Simulation summary

formation of Mo(NH3)(PF3)2* and P* from Mo(NH3)P(PF3)2* on the Mo/N-terminated β-Mo2N(001) slab; rev-vdW-DF2 (remark: this method puts whole depositions too far uphill); surface reaction energy ΔE, each adsorbate in its own cell: 0.14 eV
monoclinic HfO2, La_Hf–Cu_i pair, charge +1, spin 1/2, about C1 symmetry, nucleus: La with 7 O at 2.23 to 2.46 Å, part of the defect, 3.07 Å from the atom with the most spin; HSE06; spin density integrated over the atom's Voronoi cell: -0.002 electrons; d-orbital spin population in the atom's PAW sphere: -0.001 electrons
AlMe2(OiPr) adsorbed on Si(100)-(2×1), with one NH2 and one H on each dimer, and every NH2 on the same side of the row, adsorbed without dissociation, 0.85/nm²; ωB97M-V//r²SCAN+rVV10 (remark: not checked against measurements; counts from the monomer, though the vapour can be largely dimers); adsorption energy E_ads (negative = exothermic): -1.61 eV
GaAs, N_As–S_As pair, charge 0, spin 1/2, about Cs symmetry, nucleus: As with 4 Ga at 2.44 to 2.55 Å, 2.55 Å from the atom with the most spin, mean of 2 alike; DD-PBE0 on HSE06 geometries (remark: this charge is never the stable one; probably depends on the cell's size); quadrupole coupling constant e²qQ/h of ⁷⁵As: 29.8 MHz; spin density integrated over the atom's Voronoi cell: 0.046 electrons
α-cristobalite SiO2(101) with 4.9 single silanols per nm², band of the Si-O stretch of OH bonded to Si (mixed with the bend of OH bonded to Si; motion of the slab's own bonds; the lower in wavenumber of 2 such; one mode per cell) at the reacting site before the step O-MoCl4* + N2H4 → O-MoCl3(NHNH2)* + HCl (earlier: MoCl5 binds at O-H and loses Cl as HCl), 1.6 nm² cell; r²SCAN+rVV10; ⟨d⟩ of the stretching bonds: 1.624 angstrom; Cartesian interatomic force constant along the bond: 27.0 eV/Å²; proportion of the band due to the named motion: 44 %
indium gallium oxide (amorphous, 1 In per 1 Ga), O atom (bonded to 2 In and 1 Ga at 1.83 to 2.16 Å), quenched structure 5, no defects; r²SCAN (remark: such values missed their lab check; a learned potential made the glass; the sign means little, as η is near 1); C_Q(¹⁷O): 3.65 MHz; quadrupole asymmetry parameter η: 0.92
amorphous In-Ga-Zn oxide (In:Ga:Zn = 1:4:1), O atom (bonded to 1 In, 2 Ga and 1 Zn; 2.96 Å from the defect) at an O vacancy holding one H (charge +1; as H on metal; the missing O was bonded to 1 In and 2 Ga; nearest metals Ga at 1.8 Å, Ga at 1.9 Å, In at 2.4 Å, Ga at 3.2 Å and Ga at 3.5 Å); LAK on r²SCAN geometries (remark: such values missed their lab check; a learned potential made the glass); C_Q(¹⁷O): -4.19 MHz
HCHO* → HCO* + H* on Mo(110) already carrying 10.7 × 10¹⁴ O adatoms/cm², 1.12 nm² surface supercell; harmonic transition-state theory on RPBE//rev-vdW-DF2 (remark: the layer has a lower arrangement that the search missed; any barrier to entering the layer is left out); log10 of the unblocked reaction probability per gas-surface encounter at 300 °C (no blocking by the layer): -1.8
4H-SiC, C_Si–Mg_Si pair, Si(h) and Si(k) sites, total magnetization 3 μ_B (q = +1) and 2 μ_B (q = 0); r²SCAN (remark: the spin is unsure; such values missed their lab check); Franck–Condon shift dFC in charge state +1, from the geometry of charge state 0: 0.21 eV; Huang–Rhys factor S for relaxation in charge state +1 from the geometry of charge state 0: 3.1; effective vibrational energy ħΩ of the charge +1 state along the +1/0 configuration coordinate: 50 meV; Franck–Condon shift dFC in charge state 0, from the geometry of charge state +1: 0.23 eV; Huang–Rhys factor S for relaxation in charge state 0 from the geometry of charge state +1: 3.2; effective vibrational energy ħΩ of the charge 0 state along the +1/0 configuration coordinate: 55 meV
bare TiC(100) surface, ordered monolayer of the phosphonic acid C8H19O3P (R-PO(OH)2 → RPO3H* + ½ H2, R = octyl), Γ = 3.06 molecules nm⁻², 2/cell; rev-vdW-DF2 (remark: this kind of calculation missed its lab check; such changes were mostly too negative); coating-induced work function change: -0.22 eV
1L PbGeS2 (SnS-type, Ge/S upper sublayer, Pb/S lower sublayer) with a neutral 180° domain wall, wall seeded at an upper-metal atomic row, 2 walls per 10 cells; GGA-PBEsol (remark: not checked against measurements; the wall may be at a saddle, and functionals differ widely); domain wall energy (negative if stripe domains are favored): 46.58 meV/Å; domain-wall width from the steepest row-to-row gradient: 5.9 angstrom; polar displacement ratio u_max/u0 (peak between walls over uniform layer): 1.14
gas-phase protolysis NbCp(CO)4 + HI → NbI(CO)4 + CpH; PBE0-D3(BJ)//ωB97X-D3(BJ) (remark: the same calculation in ωB97M-V missed its lab check on activation energies); ΔH‡(298 K) relative to separated reactants on the singlet surface: 107.9 kJ mol⁻¹